Computed values

AlSiTe3 [R-3] by HSE06+D3 => net magnetic moment μ 0.00 μB per atom